{"compound": "monoclinic HfO2", "space_group": "P2_1/c", "system": "Si(Hf)–Y(Hf) pair, charge 0, spin 1/2, about C1 symmetry, nucleus: Si with 5 O at 1.67 to 1.84 Å, part of the defect, 2.95 Å from the atom with the most spin", "method": "DFT-HSE06", "remark": "a lower, rearranged state exists; the isotropic part lacks core polarization", "²⁹Si A-tensor principal component of least magnitude [MHz]": 17.0, "²⁹Si principal hyperfine coupling constant (intermediate in magnitude) [MHz]": 17.8, "²⁹Si HF tensor principal value Aii (largest in magnitude) [MHz]": 18.3}
{"compound": "one In atom on free-standing intact monolayer h-BN under 6% biaxial tension", "method": "RPBE on r²SCAN+rVV10 geometries", "remark": "the same calculation in r2SCAN+rVV10 missed its lab check", "adsorption energy at the most stable site, relative to the isolated atom (positive = bound) [eV]": -0.07, "energy at the top of the pass-through barrier, relative to the atom far from the sheet [eV]": 7.06}
{"compound": "SiC", "space_group": "F-43m", "system": "C-site N in the core of the 30° C-core Shockley partial, Burgers vector 1/6⟨112⟩, line along ⟨110⟩, glide plane (111), core structure: glide set, with its core atoms paired along the line, one defect per 12.3 Å of line", "method": "DFT-r2SCAN", "remark": "this method missed its lab check in Si", "Eb to the dislocation (Eb > 0 attractive), EF at midgap, q_core = 0, q_bulk = +1 [eV]": 1.23, "defect–dislocation binding energy for q = +1, positive for attraction [eV]": 0.39}
{"compound": "AlRu", "space_group": "Pm-3m", "system": "Al lattice sites left vacant at random, 2.8 per 100 lattice sites, or 6% of the Al sites, begun with parallel moments, atoms at rest, averaged over directions", "method": "PBEsol + Kubo-Greenwood", "remark": "relaxed without spin", "spin-resolved residual resistivity for spin aligned with the starting magnetization [μΩ·cm]": 34, "spin-down residual resistivity (spin antiparallel to the initial moments) [μΩ·cm]": 34}